Calculated properties

Within r2SCAN+rVV10, the reaction [C6H6N]* + InMe3 → Me* + [C6H6N]InMe2* (InMe3 = trimethylindium) at a full inhibitor layer of aniline (bound by aniline → C6H6N* + ½ H2; 4.5 per nm²), less one molecule per cell, on bare TiN(100) (1.78 nm² cell) (remark: not checked against measurements) is found to have a TS energy relative to separated reactants of 0.11 eV, an E_a from the adsorbed state of 1.13 eV and an energy change of reaction from isolated reactants to adsorbed products of -0.63 eV.
The reaction O-H* + ZnEt2 → O-ZnEt* + C2H6 (ZnEt2 = diethylzinc) at a full inhibitor layer of butanethiol (bound by BuSH + OH* → C4H9S* + H2O; 3.3 per nm²) on amorphous HfO2 with 6.7 OH/nm² (cell footprint 1.19 nm²) was studied in optB88-vdW//r2SCAN+rVV10 (remark: not checked against measurements; one patch of a glass that a learned potential made), where its TS energy relative to separated reactants equals -0.22 eV, its E_a from the adsorbed state equals 0.47 eV, its ΔE_TS, inhibited minus uninhibited surface, each at its best site equals 0.08 eV, its energy change of reaction from isolated reactants to adsorbed products equals -1.70 eV and its overall energy change of reaction from isolated reactants to isolated products equals -1.45 eV.
Within r2SCAN+rVV10, the reaction Hf(NMe2)4 → Hf(NMe2)3* + NMe2* (Hf(NMe2)4 = tetrakis(dimethylamido)hafnium) at a full inhibitor layer of diethyl disulfide (bound by Et2S2 → 2 C2H5S*; 2.5 per nm²) on clean (0001) surface of ruthenium (cell footprint 1.57 nm²) (remark: not checked against measurements; the inhibitors move aside, over an unknown barrier) is found to have a TS energy relative to separated reactants of 1.90 eV, an E_a from the adsorbed state of 2.59 eV, a ΔE_TS, inhibited minus uninhibited surface, each at its best site of 5.10 eV and an energy change of reaction from isolated reactants to adsorbed products of 1.34 eV.
Within rev-vdW-DF2//r2SCAN+rVV10, the reaction CoCp(CO)2 → Co(C5H5)(CO)* + CO* (CoCp(CO)2 = dicarbonyl(cyclopentadienyl)cobalt) at a full inhibitor layer of aniline (bound by aniline → C6H6N* + ½ H2; 5.4 per nm²) on bare Cu(111) (1.48 nm² cell) (remark: not checked against measurements; a surface atom is drawn up, over an unknown barrier; from a constrained structure, not a true saddle) is found to have a TS energy relative to separated reactants of 2.87 eV, an E_a from the adsorbed state of 3.23 eV and a ΔE_TS, inhibited minus uninhibited surface, each at its best site of 3.47 eV.
Within r2SCAN+rVV10, the reaction O-H* + RuCpEt(CO)2 → O-Ru(C5H5)(CO)2* + C2H6 (RuCpEt(CO)2 = dicarbonyl(cyclopentadienyl)(ethyl)ruthenium) at a full inhibitor layer of bis(dimethylamino)dimethylsilane (bound by SiMe2(NMe2)2 + H* → SiC4H12N* + C2H7N; 2.1 per nm²), less one molecule per cell, on amorphous SiO2 with 4.1 OH/nm² (cell footprint 1.45 nm²) (remark: not checked against measurements; one patch of a glass that a learned potential made; the reference layer relaxed to a lower form; the slab has a lower form) is found to have a TS energy relative to separated reactants of 1.17 eV, an E_a from the adsorbed state of 1.94 eV, a ΔE_TS, inhibited minus uninhibited surface, each at its best site of 1.05 eV, an energy change of reaction from isolated reactants to adsorbed products of -0.58 eV and an overall energy change of reaction from isolated reactants to isolated products of -0.32 eV.
Within rev-vdW-DF2//r2SCAN+rVV10, the reaction [C11H26NSi]* + Hf(NMe2)4 → NMe2* + [C11H26NSi]Hf(NMe2)3* (Hf(NMe2)4 = tetrakis(dimethylamido)hafnium) at a full inhibitor layer of (dimethylamino)dimethyl(octyl)silane (bound by SiMe2(nOct)(NMe2) → SiC11H26N* + CH3*; 1.3 per nm²) on clean (110) surface of tungsten (cell footprint 1.48 nm²) (remark: not checked against measurements; from a constrained structure, not a true saddle) is found to have a TS energy relative to separated reactants of 2.15 eV.